We ran BEEF-vdW on rev-vdW-DF2 geometries on an ordered monolayer of the phosphonic acid C10H6F17O3P (R-PO(OH)2 → RPO3H* + ½ H2, R = 1H,1H,2H,2H-perfluorodecyl) on bare Cu(111) (remark: this kind of calculation missed its lab check) and found that its most stable coverage by energy per molecule (among 2.6, 3.04 and 3.64) is 3.64 molecules/nm².
When an ordered monolayer of the thiol C11H24OS (R-SH → RS* + ½ H2, R = 11-hydroxyundecyl) on bare W(110) surface is calculated with optB88-vdW on rev-vdW-DF2 geometries (remark: this kind of calculation missed its lab check), the most stable coverage by energy per molecule (among 3.54, 4.04 and 4.72) is 3.54 molecules/nm².
We ran optB88-vdW on rev-vdW-DF2 geometries on an ordered monolayer of the phosphonic acid C8H19O3P (R-PO(OH)2 → RPO3* + H2, R = octyl) on bare Co(0001) (remark: this kind of calculation missed its lab check) and found that its most stable coverage by energy per molecule (among 3.17, 3.81 and 4.76) is 4.76 molecules/nm².
We ran rev-vdW-DF2 on an ordered monolayer of the thiol C11H24S (R-SH → RS* + ½ H2, R = undecyl) on bare Ru(0001) (remark: this kind of calculation missed its lab check) and found that its most stable coverage by energy per molecule (among 3.97, 4.54 and 5.29) is 3.97 molecules/nm².
We ran r2SCAN+rVV10 on rev-vdW-DF2 geometries on an ordered monolayer of the thiol C18H38S (R-SH → RS* + ½ H2, R = octadecyl) on bare Pt(111) surface (remark: this kind of calculation missed its lab check) and found that its most stable coverage by energy per molecule (among 3.75, 4.28 and 5) is 3.75 molecules/nm².
When an ordered monolayer of the sulfonic acid C18H38O3S (R-SO3H → RSO3* + H*, R = octadecyl, H* on a surface anion) on clean Cu$_{2}$O(111) surface is calculated with optB88-vdW on rev-vdW-DF2 geometries (remark: this kind of calculation missed its lab check; a non-stoichiometric surface may be more stable; at one density or more, not every molecule is bonded to the surface; at one density or more, protons moved, so the layer isn't quite the equation's product; at one density or more, includes a rearrangement of the surface), the optimal packing density in terms of energy per molecule, comparing 3.23 and 4.84 is 3.23 molecules/nm².
When an ordered monolayer of the sulfonic acid C4H10O3S (R-SO3H → RSO3* + ½ H2, R = butyl) on bare Mo(110) is calculated with optB88-vdW on rev-vdW-DF2 geometries (remark: this kind of calculation missed its lab check), the most stable coverage by energy per molecule (among 3.58, 4.09 and 4.77) is 4.77 molecules/nm².
We ran optB88-vdW on rev-vdW-DF2 geometries on an ordered monolayer of the alcohol C4H10O (R-OH → RO* + H*, R = butyl, H* on a surface anion) on adsorbate-free monoclinic HfO$_{2}$(001) surface (remark: this kind of calculation missed its lab check) and found that its optimal packing density in terms of energy per molecule, comparing 2.53 and 3.79 is 2.53 molecules/nm².
When an ordered monolayer of the phosphonic acid C8H19O3P (R-PO(OH)2 → RPO3H* + H*, R = octyl, H* on a surface anion) on bare rutile TiO2(110) is calculated with rev-vdW-DF2 (remark: this kind of calculation missed its lab check; sensitive to the slab's thickness; at one density or more, not every molecule is bonded to the surface; at one density or more, protons moved, so the layer isn't quite the equation's product), the most stable coverage by energy per molecule (among 2.61, 3.49 and 5.23) is 2.61 molecules/nm².
We ran rev-vdW-DF2 on an ordered monolayer of the aminosilane C10H17NSi (O-H* + R-SiMe2(NMe2) → O-SiMe2R* + HNMe2, R = phenyl) on α-quartz SiO2(0001) with 9.7 geminal silanols per nm² (remark: this kind of calculation missed its lab check; at one density or more, includes a rearrangement of the surface) and found that its most stable coverage by energy per molecule (among 1.95, 2.44 and 3.25) is 1.95 molecules/nm².
We ran rev-vdW-DF2 on an ordered monolayer of the thiol C6H6S (R-SH → RS* + ½ H2, R = phenyl) on clean TiN(100) surface (remark: this kind of calculation missed its lab check) and found that its most stable coverage by energy per molecule (among 3.2, 3.74 and 4.48) is 3.20 molecules/nm².
When an ordered monolayer of the carboxylic acid C13H26O2 (R-COOH → RCOO* + H*, R = dodecyl, H* on a surface anion) on bare α-Al2O3(0001) is calculated with r2SCAN+rVV10 on rev-vdW-DF2 geometries (remark: this kind of calculation missed its lab check), the most stable coverage by energy per molecule (among 2.56, 3.41 and 5.11) is 3.41 molecules/nm².